Calculations on Al0.5625Ga0.4375N/Al0.75Ga0.25N on AlN(0001) with HSE06 + spin-orbit coupling yield a conduction-band edge of Al0.75Ga0.25N above that of Al0.5625Ga0.4375N of 0.275 eV, a theoretical band gap of Al0.5625Ga0.4375N of 4.539 eV and a theoretical band gap of Al0.75Ga0.25N of 5.042 eV.

With r2SCAN+rVV10 with HSE06 band edges, we obtain for a ScPd3 (110) (Pm-3m)/Sr3As4 (010) (Fdd2) Schottky contact (remark: this method failed a lab check: a barrier's change between two metals on one substrate) a Schottky barrier Φ_n of 0.46 eV and a Schottky barrier Φ_p of 0.67 eV.